Within DFT (r2SCAN), TiSiO4 (P2) (+1.5% shear strain between [100] and [001]) is found to have a theoretical lowest direct bandgap of 4.514 eV. ZrSiC2 (R3m) (pressure: 2.5 GPa) was studied in DFT-PBEsol, where its length of lattice vector a equals 3.273 Å, its c equals 67.01 Å, its mass per unit volume equals 4.594 g/cm^3, its mean NN distance equals 1.970 Å, its shortest center-to-vertex distance in the Zr coordination polyhedron equals 2.088 Å and its largest Zr–ligand distance in the first coordination shell equals 2.233 Å. Within RPBE, Ba2ZrHfO6 (P4/mmm) is found to have a conduction-band effective mass of 0.51 m₀. CaHfCu7Hg3 (Pm) was studied in DFT-PBE, where its electronic density of states near the Fermi level (within about 0.4 eV) equals 0.474 states/eV per atom. Within PET-OMAD-S (machine-learned potential), Pb4MgSe3Te2 (R3m) is found to have an incompressibility of 47 GPa. Pb2STe (P4/nmm) (pressure: 1.5 GPa) was studied in DFT (r2SCAN), where its volumetric change equals -2.926 %. W2MoO9 (Cmmm) (-1.5% biaxial strain in the (001) plane) was studied in DFT (r2SCAN), where its E(ε) − E(0) equals 10.96 meV atom⁻¹ and its ⟨σ∥⟩ (tension positive) equals -7.593 GPa. Within DFT (r2SCAN), TaW6Mo (P2/m) is found to have a theoretical energy gap of 0.0 eV.